EuInLi5 in Pnma
functional: PBE+U
ΔHf: -0.1 eV atom⁻¹

LaNaO6Sn2 in I-42m, +2% biaxial strain parallel to (110), zero out-of-plane strain
functional: PBEsol
mean nearest-neighbour distance: 2.169 Å
distance from sodium to the closest atom in its first coordination shell: 2.641 Å
maximum distance from Na to its first-shell neighbors: 2.830 Å

NZr in P63/mmc, +0.75% uniaxial deformation along [11-20]
functional: LDA
D(E) averaged from about 0.2 eV below to about 0.2 eV above EF: 0.255 states/eV per atom
E_strained − E_unstrained: 0.838 meV per atom
axial stress under uniaxial loading (tensile positive): 3.331 GPa

AgNa2O2Tl in I4mm
functional: PBE
computed VBM–CBM gap: 1.2 eV